Simulation summary

Task: estimate the r²SCAN+U result for monoclinic Bi3FeMo2O12.
Answer: avg. Bader vol. (Bi) 17.3 Å^3, avg. Bader vol. (Fe) 9.0 Å^3, avg. Bader vol. (Mo) 9.9 Å^3 and avg. Bader vol. (O) 14.0 Å^3

Task: estimate the r2SCAN result for MgCoGa (Pmmm).
Answer: avg. Bader vol. (Mg) 7.5 Å^3, avg. Bader vol. (Co) 21.6 Å^3 and avg. Bader vol. (Ga) 20.2 Å^3

Q: What does r²SCAN+rVV10 give for Rb4Au2AsP (Amm2, orthorhombic)?
A: The avg. Bader vol. (Rb) is 28.5 Å^3, the avg. Bader vol. (Au) is 32.0 Å^3, the avg. Bader vol. (As) is 36.4 Å^3 and the avg. Bader vol. (P) is 34.0 Å^3.

Q: What does r2SCAN give for Y4AuAl12 (Im-3m, cubic)?
A: The avg. Bader vol. (Y) is 16.2 Å^3, the avg. Bader vol. (Au) is 35.0 Å^3 and the avg. Bader vol. (Al) is 18.8 Å^3.